Simulation summary

Compound	Symmetry	Case	measured	Method	Remark	Result
Ce$_{2}$BiO$_{2}$(101) slab	I4/mmm	slab thickness = 7.6 Å	-	GGA-PBEsol	-	average nearest-neighbour interatomic distance 2.425 Å; slab thickness between the outermost nuclei 5.927 Å; minimum atomic pair distance r$_{min}$ 2.171 Å
FePd$_{3}$(110) slab	Pmmm	slab thickness = 8.9 Å	-	GGA-PBE	-	magnetization M 1.03 Bohr magnetons per atom
C49 TiSi$_{2}$(001) slab	-	slab thickness = 8.9 Å	TiSi2 (Fddd): work function = 4 eV (approximate mid-value of reported values)	LDA	-	workfunction 4.70 eV
Ru4GeSi3	R3	neutral Si vacancy, 32-atom cell, from the pure elements	-	rev-vdW-DF2	doubtful: it includes the strain energy of another functional's geometry	formation enthalpy 2.76 eV
YCuAs$_{2}$(100) slab	P4/nmm	slab thickness = 3.9 Å	-	GGA-PBE	doubtful: it includes the strain energy of another functional's geometry	E$_{surf}$ 1.03 J m-2
WMo$_{6}$(11$\bar{2}$0) slab	R$\bar{3}$	slab thickness = 17.6 Å	-	GGA-PBEsol	-	average nearest-neighbour interatomic distance 2.640 Å; slab thickness between the outermost nuclei 16.38 Å; minimum atomic pair distance r$_{min}$ 2.536 Å
PdPt2Ni12	C2/m	-	-	GGA-PBE	-	ΔH$_{f}$ 0.04 eV atom⁻¹
Si$_{2}$GeO$_{6}$	C2	-	-	r²SCAN	-	maximum phonon frequency at Γ (simulation cell) 1121 1/cm; enthalpy of mixing ΔH$_{mix}$ from the P3221 end members SiO$_{2}$ and GeO$_{2}$ 9.291 meV/atom
Co$_{3}$Si$_{2}$(11$\bar{2}$0) slab	P$\bar{6}$m2	slab thickness = 5.6 Å	-	GGA-PBEsol	-	density of states N(E) averaged over approximately E$_{F}$ ± 0.2 eV 1.112 states/eV per atom; spin polarisation near the Fermi level -31.94 %
ordered In$_{0.25}$Ga$_{0.75}$Te	P3m1	point defect $\mathrm{Zn_{In}}$, sublattice concentration 1/4	-	rev-vdW-DF2	doubtful: it includes the strain energy of another functional's geometry	energy of substitution 0.33 eV
D022 VAl3	I4/mmm	-	-	r²SCAN	-	Fermi-surface average of v$_{F}$ 2.228 10⁵ m/s
RhAl$_{3}$	Pm$\bar{3}$m	neutral point defect $\mathrm{V_{Al}}$, 32-atom supercell	-	GGA-PBE	-	density of states N(E) averaged over approximately E$_{F}$ ± 0.4 eV 0.296 states/eV per atom
ordered Mg$_{0.5}$Zn$_{0.5}$O(010) slab	C2/m	slab thickness = 4.5 Å	-	vdW-DF-cx	-	electron affinity (EA) 3.81 eV
6R-CaSi2	R-3m	La substituting for Ca, 1 in 8	-	GGA-PBE	-	density of states N(E) averaged over approximately E$_{F}$ ± 0.4 eV 0.242 states/eV per atom
NiCu5	C2/m	(010) surface, 15.1 Å film	-	GGA-PBEsol	-	average nearest-neighbour interatomic distance 2.470 Å; slab thickness between the outermost nuclei 13.66 Å; minimum atomic pair distance r$_{min}$ 2.432 Å
In$_{2}$AlP$_{2}$As(010) slab	Cm	slab thickness = 6.2 Å	-	PBE0@PBE	-	electron affinity (EA) 4.10 eV